LAK gives rhombohedral PbHfO3 (R3m) an energy of formation of -2.96 eV per atom.
PET-OMAD-S (machine-learned potential) gives hexagonal Sc3Pd2Ga3Si (P-62m) an energy of formation of -0.78 eV per atom.